Simulation summary

Within PBEsol, the (010) surface of Ir3Rh (C2/m) (5.4 Å film) is found to have an electronic density of states near the Fermi level (within about 0.2 eV) of 1.856 states/eV per atom.
Within r2SCAN, a (010) slab of AuCa3 (Pnma, no. 62) (d_slab = 4.9 Å) (remark: doubtful) is found to have an electronic density of states near the Fermi level (within about 0.2 eV) of 0.768 states/eV per atom.
A (001) slab of rock salt titanium(III) nitride (d_slab = 18.9 Å) was studied in PBEsol, where its electronic density of states near the Fermi level (within about 0.2 eV) equals 0.392 states/eV per atom.
A (0001) slab of HfNi3 (P63/mmc, no. 194) (d_slab = 8.6 Å) was studied in PBE (remark: doubtful), where its electronic density of states near the Fermi level (within about 0.2 eV) equals 0.591 states/eV per atom.
Within LDA, a (110) slab of Co2GeZn (Fm-3m, no. 225) (d_slab = 4.0 Å) is found to have an electronic density of states near the Fermi level (within about 0.2 eV) of 1.432 states/eV per atom.
Within PBE, a (11-20) slab of AuInPdSn (P3m1, no. 156) (d_slab = 6.3 Å) is found to have an electronic density of states near the Fermi level (within about 0.2 eV) of 0.516 states/eV per atom.
Within PBE, a (11-20) slab of ordered Hf0.75Zr0.25 (P-6m2, no. 187) (d_slab = 8.0 Å) (remark: doubtful) is found to have an electronic density of states near the Fermi level (within about 0.2 eV) of 0.863 states/eV per atom.
Within PBE, a (110) slab of AlNbRu2 (P4/mmm, no. 123) (d_slab = 8.7 Å) is found to have an electronic density of states near the Fermi level (within about 0.2 eV) of 0.515 states/eV per atom.
Within revPBE, a (100) slab of Au3In (Pmmn, no. 59) (d_slab = 9.4 Å) (remark: doubtful: the k-mesh, or the interpolation on it, may be too coarse) is found to have an electronic density of states near the Fermi level (within about 0.2 eV) of 0.411 states/eV per atom.
CGeSi2 (P3m1, no. 156) was studied in PBE, where its electronic density of states near the Fermi level (within about 0.2 eV) equals 0.242 states/eV per atom.
Within rev-vdW-DF2, a 2D sheet of MoReSe4 (Cm, no. 8) (1-layer slab) is found to have an electronic density of states near the Fermi level (within about 0.2 eV) of 0.426 states/eV per atom.
Within rSCAN, a (0001) slab of hexagonal close-packed elemental lithium (d_slab = 12.7 Å) is found to have an electronic density of states near the Fermi level (within about 0.2 eV) of 0.488 states/eV per atom.
Within PBEsol, a (110) slab of NiRu (P4/mmm, no. 123) (d_slab = 10.9 Å) is found to have an electronic density of states near the Fermi level (within about 0.2 eV) of 1.489 states/eV per atom.
Within PBE, a slab model of the (111) surface of Fe3Pt (approximately 9 Å thick, with Ni on the outermost Fe sites) is found to have an electronic density of states near the Fermi level (within about 0.2 eV) of 0.998 states/eV per atom and a largest single-site spin moment (m_max) of 2.865 Bohr magnetons.
FeMnTe2 (P-4m2, no. 115) was studied in rev-vdW-DF2, where its electronic density of states near the Fermi level (within about 0.2 eV) equals 0.515 states/eV per atom, its ⟨v_F⟩ equals 3.764 10⁵ m/s, its spin polarization around the Fermi energy equals 26.45 % and its largest single-site spin moment (m_max) equals 2.219 Bohr magnetons.
Within PBE, the (10-10) surface of VNbC2 (R-3m) (5.3 Å film) is found to have an electronic density of states near the Fermi level (within about 0.2 eV) of 0.503 states/eV per atom.